Al4CO4 (No. 36), tantalum substituting for aluminum (site 3 of 3), 1 in every 16 substituted
functional: DFT-HSE06
calculated widest gap near the Fermi level: 3.192 eV
calculated gap between filled and empty levels: 1.595 eV

Al7P6As (Imm2), Sn substituting for Al (site 1 of 4), 1 in 14
functional: DFT-HSE06
calculated widest gap near the Fermi level: 2.048 eV
calculated gap between filled and empty levels: 0.000 eV